{"compound": "clean Ge(100)-p(2×2) surface with asymmetric dimers", "system": "surface Ge atom (bonded to 4 Ge; 1.6 Å below the surface's top heavy atom; one of 8 alike)", "method": "PBEsol ΔSCF on r²SCAN+rVV10 geometries", "remark": "a 3p hole stands in for the 3d one", "Ge 3d5/2 ionization potential (IP, relative to vacuum, aligned to one experimental line) [eV]": 33.69, "Ge 3d5/2 chemical shift referenced to the substrate's own Ge 3d5/2 line [eV]": -0.13}